Within r2SCAN on r2SCAN+rVV10 geometries, a free-standing (100) slab of antipolar orthorhombic (Pbca) HfO₂ with 2 cation layers (indexed with a = 10.0 Å, b = 5.2 Å, c = 5.0 Å, no adsorbates) (remark: not checked against measurements) is found to have a surface energy per unit area (mean of both faces) of 1.95 J m-2, an energy difference E − Em (m: bulk monoclinic P21/c phase) of 1643.7 meV per cation, a parent bulk phase energy with the monoclinic (P21/c) bulk set to zero of 44.1 meV per cation and an absolute vacuum-level difference between the two surfaces of 0.00 eV. 4-layer MoSe₂ with AbA BcB AbA BcB stacking (planes listed from the bottom, A/B/C for anions, vertical displacement field given as D/ε0, positive values point upward, atomic coordinates frozen) was studied in r2SCAN+rVV10 (remark: not checked against measurements), where its αzz/ε_0 (out-of-plane electronic polarizability per area, from the slope of potential step vs. field) equals 22.35 Å. Within r2SCAN, a Zn atom (bonded to 4 O; 2.53 Å from the defect) at interstitial H (charge +1; as a hydroxyl; nearest metals Zn at 2.5 Å, Zn at 2.5 Å, In at 2.7 Å, In at 2.9 Å and Zn at 3.1 Å) in amorphous In-Zn-O with In:Zn = 1:2 (remark: not checked against measurements; a learned potential made the glass; includes a lasting rearrangement of the glass; without the cell's charged background, about 0.2 eV higher per unit of positive charge; with the core hole its sign may differ) is found to have an initial-state zinc 1s core-electron binding energy minus its mean value in the film without defects of 0.34 eV and a Zn 1s BE shift (initial state only, same atom, defective minus pristine) of 0.41 eV. octafluorocyclobutane adsorbed on Si(100)-(2×1), with one F on each dimer atom (molecular adsorption, coverage 0.85 nm⁻²) was studied in rev-vdW-DF2//r2SCAN+rVV10 (remark: not checked against measurements), where its adsorption energy E_ads (negative = exothermic) equals -0.26 eV. the gas-phase reaction IrCp(C2Me2)(CO) → IrCp(CO) + butyne (C2Me2: 2-butyne, butyne: 2-butyne) was studied in a collision-limit estimate on r2SCAN-D4//PBE0-D3(BJ) (remark: not checked against measurements; a ground state's spin is unsure), where its log10 of an upper bound on the high-pressure rate constant in s⁻¹ at 200 °C equals -6.4, its log10 of an upper bound on the high-pressure rate constant in s⁻¹ at 300 °C equals -1.8 and its log10 of an upper bound on the high-pressure rate constant in s⁻¹ at 400 °C equals 1.3. O atoms randomly occupying interstitial sites in orthorhombic RhSi [Pnma, no. 62] (N_defects/N_sites = 3.0/100) was studied in r2SCAN on PBEsol geometries (remark: many defects may have changed form on relaxing), where its approx. Si share of PDOS(EF) equals 11 %, its approx. Rh share of PDOS(EF) equals 88 % and its approx. O share of PDOS(EF) equals 1 %. Within LAK on r2SCAN geometries, an O atom (neighbours Zn at 1.93 Å (which has 4 O), In at 2.10 Å (5 O), In at 2.20 Å (6 O); 2.71 Å from the defect) at an O vacancy (charge +1; the missing O was bonded to 1 In, 1 Ga and 1 Zn; nearest metals In at 2.3 Å, Zn at 2.3 Å, Ga at 2.6 Å, Zn at 3.2 Å and Ga at 3.6 Å) in amorphous phase of In-Ga-Zn-O with 1:3:2 cation stoichiometry (remark: a learned potential made the glass; it may ionize in a larger cell; this form is never the stable one in HSE06) is found to have a s-channel spin population in the atom's projector augmented-wave sphere of 0.007 electrons and a p spin population ρp inside the atom's PAW sphere of 0.060 electrons. Within r2SCAN, the complex formed by F-site O and an interstitial H atom in cubic CaF₂ [Fm-3m, no. 225] (most stable geometry for each charge state) (remark: the supercell may bias an open shell's anisotropy; not checked against measurements) is found to have a lowest (most negative or least positive) strain derivative of the formation energy among defect orientations, (001) biaxial tension, charge state +1, Fermi level at the valence band maximum of -97 meV/%, a maximum dE_f/dε over defect orientations for biaxial tensile strain in the (001) plane, q = +1, EF at the VBM of -11 meV/%, a dE_f/dε for uniaxial stress ∥ [110] (ε > 0 in tension, q = +1, EF = E_VBM, min. over orientations) of -53 meV/% and a maximum strain derivative of the defect formation energy over orientations, uniaxial tension along [110], charge state +1, Fermi level at the VBM of 18 meV/%. the gas-phase reaction Pt(MeCp)(CH3)3 → Pt(MeCp)(CH3) + C2H6 was studied in transition-state theory on CCSD(T)//PBE0-D3(BJ) with Lindemann falloff (remark: the same calculation in ωB97M-V missed its lab check on main-group rates), where its lg(k/s⁻¹) at 300 °C in 100 Pa of N₂ equals -5.3. Within RPBE on rescaled r2SCAN geometries, a freestanding (110) thin film (t = 1.82 nm) of cubic NiAl [Pm-3m, no. 221] (9 layers of atoms, upper face decorated with ordered oxygen adatoms at an areal density of 8.6 nm⁻²) (remark: this method missed its lab check on elements' work functions) is found to have a (Φ_top + Φ_bottom)/2 of 5.07 eV. Within transition-state theory with Eckart tunneling on PW6B95-D3(BJ)//ωB97X-D3(BJ), the gas-phase reaction MoH2Cp2 + Si(OH)2(OSiH3)2 → MoH(OSi(OH)(OSiH3)2)Cp2 + H2 (second reactant: a molecular model of a geminal silanol; surface modeled: silica) (remark: not checked against measurements) is found to have a log10 k at 100 °C (high-pressure limit, k in cm³ molecule⁻¹ s⁻¹) of -36.5, a log10 k at 200 °C (high-pressure limit, k in cm³ molecule⁻¹ s⁻¹) of -32.2, a log10 k at 300 °C (high-pressure limit, k in cm³ molecule⁻¹ s⁻¹) of -29.4 and a log10 k at 400 °C (high-pressure limit, k in cm³ molecule⁻¹ s⁻¹) of -27.4. Within PBE0-D3(BJ)//ωB97X-D3(BJ), the formation of the HfCl₃⁺/O₂CH⁻ ion pair in electron collisions with free HfCl₃(O₂CH) molecules (remark: not checked against measurements) is found to have a thermodynamic energy threshold E_thr at 0 K of 9.83 eV. wurtzite-structure GaN containing 4.17 at.% magnesium and 4.17 at.% tin relative to total cations (stress-free, Ga₄₄Mg₂Sn₂N₄₈ SQS supercell, one configuration) was studied in LDA (remark: not checked against measurements), where its lattice parameter a equals 3.172 Å and its lattice parameter c equals 5.165 Å. Ag migration by the interstitial mechanism in alpha-Al2O3 [R-3c] (path: the lowest for long-range travel, charge +2) was studied in PBEsol (remark: a rival form or path lies close; the supercell may bias an open shell's anisotropy; not checked against measurements), where its strain derivative of the migration barrier for biaxial strain in the (001) plane (tensile positive) equals -7 meV/%, its (∂Em/∂ε)_min over orientations, uniaxial stress along [100], tension positive equals -32 meV/% and its highest change in migration barrier per unit tensile strain over all orientations, uniaxial stress along [100] equals 55 meV/%. the reaction MoCl₅(g) + 13/4 SiH₃N(CH₃)₂(g) → MoSi₂(s) + 5/4 SiCl₄(g) + 13/4 CH₃NCH₂(g) + 13/2 H₂(g) was studied in rev-vdW-DF2 (remark: this method missed its lab check, putting depositions too far uphill), where its ZPE-uncorrected reaction energy (electronic energies only) equals -0.26 eV, its Gibbs free energy change at 200 °C for gaseous reactants and products each at 1 bar equals -4.67 eV, its Gibbs free energy change at 300 °C for gaseous reactants and products each at 1 bar equals -5.43 eV and its Gibbs free energy change at 400 °C for gaseous reactants and products each at 1 bar equals -6.20 eV. Within LAK on r2SCAN geometries, 3C-SiC (space group F-43m) with 1.56% of the C atoms replaced by N (7.6×10²⁰ cm⁻³) (neutral dopants in a periodic supercell, undoped r2SCAN lattice parameters, without SOC) (remark: not checked against measurements) is found to have a carrier group velocity at the Fermi surface divided by that of the pristine host band, corrected for the array's zone folding of 1, a band-unfolding weight on the Fermi surface of 96 %, a site-projected band weight on N (Fermi surface) of 1.3 % and a contribution of the replaced host atom to the band at the Fermi surface before doping of 0.4 %. An H atom (of a hydroxyl; nearest O at 1.035 and 1.48 Å; its O has Ga at 1.86 Å (which has 5 O), In at 2.17 Å (6 O)) at interstitial H (charge +1; as a hydroxyl; nearest metals Ga at 2.3 Å, Zn at 2.6 Å, In at 2.8 Å, In at 2.9 Å and In at 3.0 Å) in am-InGaZnO₄ was studied in HSE06 on r2SCAN geometries (remark: such values missed their lab check, which had only other elements; a learned potential made the glass; includes a lasting rearrangement of the glass), where its ²H NMR quadrupolar coupling parameter C_Q equals 0.128 MHz and its η (EFG) equals 0.07. the aqueous equilibrium [MoO2(OH)2(H2O)] + Cl⁻ + H⁺ ⇌ [MoO2Cl(OH)(H2O)2] was studied in ωB97M-V/SMD//B3LYP-D4 with no outer waters and a literature proton hydration energy (remark: not checked against measurements, and ωB97M-V/SMD's mean absolute error on binding constants is 8.1 log units), where its logarithm of the equilibrium constant (log_10 K) at 25 °C equals 2.8 and its ΔrG⦵(25 °C) equals -15.9 kJ mol⁻¹. The reaction aniline → NHPh* + H* (by N-H scission, opening one of the surface's Si-O bonds) on amorphous SiO₂ with 4.1 OH/nm² (1.45 nm² slab cell, gas phase at 10 Pa) was studied in transition-state theory on HSE06-D3(BJ)//r2SCAN+rVV10 (remark: r2SCAN+rVV10 missed its lab check on sticking probabilities; one patch of a glass that a learned potential made; the product can fall back, so it assumes a further step that takes 1 s; the slab has a lower form; with estimated vibrations), where its log10 of the site-normalized net reaction rate in s⁻¹ at 150 °C, with competing channels neglected equals -10.3, its log10 of the site-normalized net reaction rate in s⁻¹ at 250 °C, with competing channels neglected equals -10.0, its log10 of the site-normalized net reaction rate in s⁻¹ at 350 °C, with competing channels neglected equals -10.8 and its log10 of the site-normalized net reaction rate in s⁻¹ at 450 °C, with competing channels neglected equals -11.3. the reaction NbCl5(g) + 9/2 SiH3CH3(g) → NbSi2(s) + 5/2 SiCl2(g) + 27/4 H2(g) + 9/2 CH3(g) was studied in ωB97M(2) with measured sublimation enthalpies and rev-vdW-DF2's formation energy of the solid (remark: the same calculation in ωB97M-V missed its lab check), where its enthalpy of reaction at 298 K equals 10.11 eV. Within RPBE, Ga2O3 [C2/m] (β-gallia-type structure, axes b < c < a, β = 104°, in compression along [010], other stresses relaxed) is found to have a compressive true stress σ_true at 0.8% compressive strain of 1.88 GPa, a compressive true stress σ_true at 2% compressive strain of 4.96 GPa, a compressive true stress σ_true at 4% compressive strain of 10.5 GPa, a compressive true stress σ_true at 6% compressive strain of 16.7 GPa, a compressive true stress σ_true at 8% compressive strain of 23.5 GPa and a compressive true stress σ_true at 10% compressive strain of 31.0 GPa. a single Cu adatom on freestanding graphene with one C vacancy, lattice expanded 2% in both in-plane directions was studied in RPBE on r2SCAN+rVV10 geometries (remark: the same calculation in r2SCAN+rVV10 missed its lab check), where its binding energy at the most stable site, relative to the free atom (positive = bound) equals 3.43 eV, its energy at the top of the pass-through barrier, relative to the atom far from the sheet equals -2.21 eV, its energy at the most stable site relative to an adatom on the pristine sheet equals -3.48 eV and its relative energy of the pass-through transition state (zero: adatom on pristine sheet) equals -2.26 eV. Within PBEsol ΔSCF on r2SCAN+rVV10 geometries, a C atom (in C8H10O2Ru; bonded to 2 H, C and Ru; one of 2 alike) of the adsorbed product of the step Ru(dmbd)(CO)3 → Ru(dmbd)(CO)2* + CO (dmbd = 2,3-dimethylbutadiene) on (0001) face of beta-Si₃N₄ bearing 6.0 NH₂ and 6.0 NH species per square nanometre (coverage 0.67 × 10¹⁴ cm⁻²) (remark: its lab check passed, but had no case like this; the product may have lower forms) is found to have a binding energy Eb of the carbon 1s level with respect to the vacuum level of the surface without adsorbates (calibrated to one measured line) of 287.87 eV. Within r2SCAN+rVV10, a shorted capacitor of tetragonal (P4mm) BaTiO3 (001) between V(001) electrodes (17 cation planes thick, ending in TiO2, bcc V strained to fit the film, abrupt single-domain model, at the interface that the polarization points away from) (remark: not checked against measurements; the electrode is strained by up to 5.9%) is found to have an interfacial separation (outermost film cations to first electrode plane) of 2.10 Å, a buckling of the first electrode layer of 0.01 Å, a net charge of the nearer electrode half by Bader partitioning, normalised to interface area of 3.90 e/nm², a mean QTAIM charge of the outermost O atoms in the film of -1.29 e and a maximum O–cation rumpling at the film's termination (positive for O outward) of 0.18 Å.